DFT results

At the GGA-PBEsol level, randomly distributed S_Al substitutional defects in cubic nickel monoaluminide (space group Pm-3m, no. 221) (6% of Al sites, equivalent to 2.8 per 100 total lattice sites) shows a typical distance from S to the nearest S of 4.38 Å, a typical distance from S to the nearest Al of 2.77 Å, a typical distance from S to the nearest Ni of 2.30 Å, a typical distance from Al to the nearest Al of 2.84 Å, a typical distance from Al to the nearest Ni of 2.47 Å and a typical distance from Ni to the nearest Ni of 2.84 Å.